First-principles data

Crystal	Space group	System	Theory	Result
(010)-oriented CMn2ScSi2Y surface	#8	9.2 Å thin film	r²SCAN+rVV10	near-Fermi-level density of states (DOS, window half-width ≈ 0.2 eV) 0.559 states/eV per atom; spin polarisation in the vicinity of the Fermi level -1.63 %; largest single-site spin moment (m_max) 2.860 μ_B
AlCNbW	#164	-	DFT (LDA)	near-Fermi-level density of states (DOS, window half-width ≈ 0.4 eV) 0.427 states/eV per atom
PdNi	P3m1	(11-20) surface, 6.6 Å film	DFT-PBEsol	WF 4.71 eV
RuNi4Al5	C2/m	(100) surface, 11.8 Å film	TM	near-Fermi-level density of states (DOS, window half-width ≈ 0.2 eV) 0.438 states/eV per atom
As3Ge2PZn2	#5	Bi dopant on a Ge site (Bi_Ge), substituted fraction x = 1/8	hybrid DFT (HSE06)	calculated width of the largest electronic gap close to E_F 0.293 eV; calculated E_LUMO − E_HOMO 0.000 eV
Ag4Cd2GeS8Sn	#6	-	PET-OMAD-S (machine-learned potential)	volume per atom 23.0 Å³/atom
Co9LaMg2	#166	Fe dopant on a Co site (Fe_Co) (6-fold site), x_Fe = 11.1%	PBEsol+DMFT	largest paramagnetic-state d-shell local moment at long times 1.773 μ_B; largest instantaneous d-shell moment m_inst 2.290 μ_B
vysotskite (PdS)	P42/m	Cu substituting for Pd (site 2 of 3), 1 in 16	DFT-PBEsol	calculated E_LUMO − E_HOMO 0.000 eV